Calculated properties

gaseous HfCl4(NH2Me)
functional: PBE0-D3(BJ)
shortest Hf-Cl distance (centre to ligand): 2.336 Å
longest Hf-Cl distance (centre to ligand): 2.346 Å
Hf-N distance (centre to ligand): 2.390 Å
intrinsic atomic orbital charge on the central Hf: 1.23 e
Bader charge on the central Hf: 2.48 e